With GGA-PBEsol, we obtain for an atomically thin sheet of IrRuCl₆ (uniaxially strained by +1% along a shortest lattice vector) a mean density of states in a window of roughly ±0.2 eV centred on E_F of 0.872 states/eV per atom, a degree of spin polarisation around E_F of -92.15 %, a maximum spin magnetic moment on a single atom of 0.639 μ_B, an E_strained − E_unstrained of 0.096 meV per atom and an in-plane uniaxial stress (+ tensile, − compressive) of 0.260 N/m. Calculations on Hf2Ti7 in Amm2 (+2% uniaxial strain along [100]) with DFT-LDA yield a mean density of states in a window of roughly ±0.2 eV centred on E_F of 0.957 states/eV per atom, an E_strained − E_unstrained of 4.102 meV per atom and a stress along the uniaxial loading direction (positive for tension) of 4.375 GPa. With GGA-PBEsol, we obtain for MnFe₂Co in #12 (uniaxial [100] strain of -3.6%) a mean density of states in a window of roughly ±0.2 eV centred on E_F of 1.034 states/eV per atom, a degree of spin polarisation around E_F of 35.34 % and a maximum spin magnetic moment on a single atom of 2.452 μ_B. With TPSS, we obtain for HgGaSSe in #160 a mean density of states in a window of roughly ±0.2 eV centred on E_F of 0.555 states/eV per atom.